First-principles data

WC gives In4P2NSb [R3m, rhombohedral] (under biaxial strain of +1% in the (0001) plane) a density of states N(E) averaged over approximately E_F ± 0.2 eV of 0.125 states/eV per atom, a strain energy E_s of 1.792 meV per atom and an average in-plane normal stress (+ tensile, − compressive) of 1.089 GPa.
GFN1-xTB (tight binding) predicts that a two-dimensional crystal of niobium disulphide (+3% in-plane uniaxial strain perpendicular to the shortest lattice vector, other dimensions fixed) has a density of states N(E) averaged over approximately E_F ± 0.2 eV of 1.509 states/eV per atom, a strain energy E_s of 5.302 meV per atom and an in-plane uniaxial stress (+ tensile, − compressive) of 1.649 N/m.
r2SCAN gives Mn2AuAl [Pmmm] (+1.5% biaxial strain in the (001) plane, other dimensions held) a density of states N(E) averaged over approximately E_F ± 0.2 eV of 0.609 states/eV per atom, a mean Fermi speed of 4.063 10⁵ m/s, a spin polarization ratio near the Fermi energy of -45.47 % and a largest on-site spin moment of 3.643 μB.
PBE gives Ba2LiOsO6 [Fm-3m] (-0.75% biaxial strain in the (111) plane) a density of states N(E) averaged over approximately E_F ± 0.2 eV of 0.481 states/eV per atom, a spin polarization ratio near the Fermi energy of 33.79 %, a largest on-site spin moment of 0.324 μB, a strain energy E_s of 1.087 meV per atom and an average in-plane normal stress (+ tensile, − compressive) of -1.421 GPa.
GFN1-xTB (tight binding) gives ordered Sn0.125Ge0.75Si0.125 [Cm, monoclinic] (under biaxial strain of +3% in the (001) plane) a density of states N(E) averaged over approximately E_F ± 0.2 eV of 0.085 states/eV per atom, a strain energy E_s of 13.86 meV per atom and an average in-plane normal stress (+ tensile, − compressive) of 2.850 GPa.
optB88-vdW predicts that Ni2Cu [Fm-3m, cubic] (under 20 GPa) has a density of states N(E) averaged over approximately E_F ± 0.2 eV of 1.605 states/eV per atom, a mean Fermi speed of 1.436 10⁵ m/s, a spin polarization ratio near the Fermi energy of -79.26 % and a largest on-site spin moment of 0.417 μB.
r2SCAN gives W2MoGeSi5 [Cm, monoclinic] (+3% (001) biaxial strain, out-of-plane dimension fixed) a density of states N(E) averaged over approximately E_F ± 0.2 eV of 0.092 states/eV per atom, a strain energy E_s of 41.33 meV per atom and an average in-plane normal stress (+ tensile, − compressive) of 14.90 GPa.
PBEsol gives LiRhAl2 [Fm-3m] (+1% biaxial strain in the (001) plane) a density of states N(E) averaged over approximately E_F ± 0.2 eV of 0.368 states/eV per atom, a mean Fermi speed of 8.099 10⁵ m/s, a strain energy E_s of 1.012 meV per atom and an average in-plane normal stress (+ tensile, − compressive) of 1.321 GPa.
LDA predicts that CoCuIn3 [P3m1, trigonal] has a density of states N(E) averaged over approximately E_F ± 0.2 eV of 0.397 states/eV per atom.
PBE predicts that Sc4IrPtGa2 [R-3m, rhombohedral] (under biaxial strain of +0.8% in the (0001) plane) has a density of states N(E) averaged over approximately E_F ± 0.2 eV of 0.486 states/eV per atom.
PBEsol predicts that Mn2Fe2PtNi3 [Amm2, orthorhombic] (+1% [100] uniaxial strain, lateral dimensions fixed) has a density of states N(E) averaged over approximately E_F ± 0.2 eV of 0.973 states/eV per atom, a spin polarization ratio near the Fermi energy of -23.60 %, a largest on-site spin moment of 3.133 μB, a strain energy E_s of 0.754 meV per atom and a tension-positive uniaxial stress of 2.848 GPa.
PBE predicts that Zr2Au2In [P4/mbm, tetragonal] has a density of states N(E) averaged over approximately E_F ± 0.2 eV of 0.630 states/eV per atom.
LAK predicts that PtNiSi2 [Pmn21, orthorhombic] has a density of states N(E) averaged over approximately E_F ± 0.2 eV of 0.263 states/eV per atom.
PBEsol predicts that Co2MnSb [Fm-3m, cubic] (lattice fixed to that of Co2MnGa) has a density of states N(E) averaged over approximately E_F ± 0.2 eV of 0.947 states/eV per atom, a mean Fermi speed of 2.407 10⁵ m/s, a spin polarization ratio near the Fermi energy of -53.24 % and a largest on-site spin moment of 3.140 μB.
LDA gives a two-dimensional crystal of yttrium monofluoride a density of states N(E) averaged over approximately E_F ± 0.2 eV of 1.749 states/eV per atom.
SCAN predicts that ordered Zr0.5Ti0.5Si2 [Amm2, orthorhombic] (under biaxial strain of -3.6% in the (100) plane) has a density of states N(E) averaged over approximately E_F ± 0.2 eV of 0.213 states/eV per atom.
rev-vdW-DF2 predicts that Pb4C3Ge [P3m1, trigonal] has a density of states N(E) averaged over approximately E_F ± 0.2 eV of 0.295 states/eV per atom.
LDA gives CuZn3O4 [C2/m] (-0.5% biaxial strain in the (001) plane) a density of states N(E) averaged over approximately E_F ± 0.2 eV of 0.180 states/eV per atom, a spin polarization ratio near the Fermi energy of 0.72 %, a largest on-site spin moment of 0.483 μB, a strain energy E_s of 0.521 meV per atom and an average in-plane normal stress (+ tensile, − compressive) of -1.653 GPa.
PBEsol gives Hf2Zr2C3N [R3m, rhombohedral] (ε_[0001] = +2%, uniaxial) a density of states N(E) averaged over approximately E_F ± 0.2 eV of 0.170 states/eV per atom, a strain energy E_s of 6.358 meV per atom and a tension-positive uniaxial stress of 8.467 GPa.
PBE gives L12 MnPt3 [Pm-3m, cubic] a density of states N(E) averaged over approximately E_F ± 0.2 eV of 0.802 states/eV per atom, a spin polarization ratio near the Fermi energy of 22.35 %, a c12 of 174.0 GPa, a c44 of 111.1 GPa and a largest on-site spin moment of 3.773 μB. In experiments on it, the ordered moment is 3.72 μB (for Mn, Mn site, incompletely ordered alloy, polarized neutron diffraction).
WC predicts that TaNb2CN2 [P-6m2, hexagonal] has a density of states N(E) averaged over approximately E_F ± 0.2 eV of 0.405 states/eV per atom.
PBE gives WHfSi2 [P-6m2, hexagonal] a density of states N(E) averaged over approximately E_F ± 0.2 eV of 0.457 states/eV per atom, a mean Fermi speed of 4.319 10⁵ m/s, a Voigt–Reuss–Hill shear modulus of 75.49 GPa, a modulus of elasticity (Hill average) of 195.2 GPa, a c11 of 209.6 GPa and a c12 of 85.99 GPa.
PBE predicts that InAl3C3 [P-6m2, hexagonal] has a density of states N(E) averaged over approximately E_F ± 0.2 eV of 0.253 states/eV per atom.
SCAN predicts that BaYAgCuO5 [P4mm] (-1% biaxial strain in the (001) plane) (remark: doubtful) has a density of states N(E) averaged over approximately E_F ± 0.2 eV of 0.341 states/eV per atom.